r²SCAN run on an O vacancy near the interface of HfSiO4 on Si(001), 1.2 Å into the amorphous HfSiO4 from interface 2, the lower (001) face of Si against HfSiO4, at a site bonded to 1 Hf + 1 Si (remark: one site in one model; one charge is only metastable; the same calculation in HSE06 missed its lab check) finished: (+1/0) charge transition level above the Si VBM = -0.56 eV
TASK run on O vacancy with added F near the SiO₂/Si(001) interface (model 3), in the amorphous SiO₂, 0.4 Å away from interface 1 (remark: one site in one model; the passivant doesn't stay bonded at the defect; its rebonding leaves an atom further out short of a bond; its depth differs with its charge; the same calculation in HSE06 missed its lab check) finished: (0/-1) charge transition level above the Si VBM = 0.90 eV